{"formula": "Mo4S4SeTe3", "sg": "Pm", "xc": "LDA", "hole mass (harmonic mean over directions) [m_e]": 1.214}